Calculated properties

Formula & Method & Energy above the convex hull [meV atom⁻¹] & Cohesive energy of the solid [eV per atom] & Calculated density [g cm⁻³] \\
\hline
P-copper(I) tetrathiomolybdate & r²SCAN+rVV10 & 75 & 4.31 & 3.93 \\